1. tetragonal SrSiAs2 [I-42d]: r2SCAN+rVV10 electrons per atom (filled shells, Si 3p) 2.5, electrons per atom (filled shells, As 4s) 1.6, band centre from the valence band top (filled shells, As 4s) -10.98 eV, electrons per atom (filled shells, As 4p) 4.1, band centre from the valence band top (filled shells, As 4p) -2.92 eV
2. orthorhombic Sn3Hg3Th2 [Pmmm]: r²SCAN electrons per atom (filled shells, Th 6d) 3.2, band centre from the Fermi level (filled shells, Th 6d) -2.68 eV, electrons per atom (filled shells, Th 5f) 0.5, band centre from the Fermi level (filled shells, Th 5f) -1.37 eV, electrons per atom (filled shells, Hg 5d) 9.9, band centre from the Fermi level (filled shells, Hg 5d) -7.59 eV
3. La2Zn4InAl3 [P-4m2]: r²SCAN electrons per atom (filled shells, In 5s) 1.2, band centre from the Fermi level (filled shells, In 5s) -6.00 eV, electrons per atom (filled shells, In 5p) 2.6, band centre from the Fermi level (filled shells, In 5p) -2.99 eV, electrons per atom (filled shells, Al 3p) 2.7, band centre from the Fermi level (filled shells, Al 3p) -2.53 eV
4. orthorhombic Ag4BaGe [Cmcm]: r²SCAN electrons per atom (filled shells, Ba 5p) 6.0, band centre from the Fermi level (filled shells, Ba 5p) -14.07 eV, electrons per atom (filled shells, Ag 4d) 9.9, band centre from the Fermi level (filled shells, Ag 4d) -4.93 eV, electrons per atom (filled shells, Ge 4s) 1.7, band centre from the Fermi level (filled shells, Ge 4s) -8.44 eV